Computed values

Within r²SCAN+D3(BJ), PdTe2Br6 (space group P-1) (remark: doubtful) is found to have a hole effective mass (harmonic mean over directions) of 1.744 m_e. Al4CdSSb4 (space group R3m, no. 160) was studied in mTASK, where its hole effective mass (harmonic mean over directions) equals 0.282 m_e. Ga2SiGeO6 (space group P31m) was studied in HSE06 (remark: doubtful), where its hole effective mass (harmonic mean over directions) equals 0.946 m_e. LuCuO2 (lutetium copper oxide) (space group R-3m, no. 166) was studied in PBEsol (remark: doubtful), where its hole effective mass (harmonic mean over directions) equals 1.383 m_e. Within r²SCAN, As2BaMgOSr2 (space group I4mm, no. 107) is found to have a hole effective mass (harmonic mean over directions) of 0.425 m_e. MgCdZn2S4 (magnesium cadmium zinc sulfide) (space group I-42m, no. 121) was studied in r²SCAN, where its hole effective mass (harmonic mean over directions) equals 0.486 m_e. O6SbYZr (space group P-31c, no. 163) was studied in LDA (remark: doubtful), where its hole effective mass (harmonic mean over directions) equals 1.855 m_e. Cd2S2Se3TeZn4 (space group Cm, no. 8) (+2% uniaxial strain parallel to [001]) was studied in PBEsol, where its hole effective mass (harmonic mean over directions) equals 0.223 m_e, its energy relative to the unstrained structure equals 1.822 meV/atom and its longitudinal stress in uniaxial tension (+) or compression (−) equals 1.315 GPa.